DFT results

Within r2SCAN+rVV10, m-ZrO2(001) with 7.5 bridging OH nm⁻², after Cl substitution of 7.5 OH nm⁻² (1.07 nm² cell) (remark: from a provisional projection) is found to have a bond-averaged Cl-Zr ICOHP for added Cl atoms with Zr coordination number 2 of -3.00 eV and an ICOBI-derived mean bond order of Cl–Zr bonds formed by added Cl having 2 Zr in the first coordination shell of 0.48.